DFT results

formula, space group, system, method, remark, isotropic aggregate VS [km/s], Debye temperature from elastic constants [K]
Hf4AgHgN2, P-6m2, 1 + 1 superlattice, PBEsol, -, 2.157, 285.7
Ni2Co2ZrMg, Imm2, "m/n superlattice, m = 1, n = 1", r2SCAN, doubtful, 2.777, 391.5
Ta2LiNaO6, R3, "m/n superlattice, m = 1, n = 1", PBEsol, -, 3.328, 488.7
Cu3FeS4, P-43m, -, r2SCAN, -, 2.372, 295.2
Cu5Ti, Cmmm, -, PBEsol, -, 2.499, 363.8
Cu2Pd3Sb, Cmmm, -, PBEsol, -, 2.225, 305.6
Zn4SeTe3, R3m, -, PBEsol, -, 2.094, 233.4
SrCaGe2N2, P4mm, 1 + 1 superlattice, PBEsol, -, 3.064, 395.2
Pt3Ni3Mo2, R-3m, "m/n superlattice, m = 1, n = 1", PBEsol, -, 2.620, 367.4
La2FeRuGe2, P-4m2, 1 + 1 superlattice, HSE06, -, 2.250, 268.0
GdLuO3, P3m1, 1 + 1 superlattice, r2SCAN, -, 2.229, 313.9
GaAlTiCd, Pmmm, "m/n superlattice, m = 1, n = 1", HSE06, -, 3.158, 407.8
ordered AlSb0.5As0.5, P-6m2, "m/n superlattice, m = 1, n = 1", PBEsol, -, 2.463, 298.9
Pd4TeS, P-6m2, 1 + 1 superlattice, HSE06, -, 1.421, 185.0
GaAl2WTi2, C2/m, -, PBEsol, -, 3.679, 483.5
VGd2AsO8, I-4m2, "m/n superlattice, m = 1, n = 1", PBEsol, -, 2.898, 406.6
LaBrClI, Pm, 1 + 1 superlattice, PBEsol, -, 1.768, 187.1
IrCoLiSi, F-43m, "m/n superlattice, m = 1, n = 1", HSE12s, -, 3.589, 534.6
Cd2Nb4TiZr, P-4m2, "m/n superlattice, m = 1, n = 1", PBEsol, -, 2.192, 279.5
BaPt2CuAgAu, Cccm, 1 + 1 superlattice, PBEsol, -, 1.860, 230.9
ZnMgC, F-43m, "m/n superlattice, m = 1, n = 1", r2SCAN, -, 4.191, 602.5
Ga2AuPdZr2, P-6m2, "m/n superlattice, m = 1, n = 1", HSE06, -, 2.454, 313.9
Ga2Se2S, I41md, -, PBEsol, -, 1.611, 178.5
AlGaN2, P3m1, 2 + 2 superlattice, r2SCAN, -, 5.080, 757.1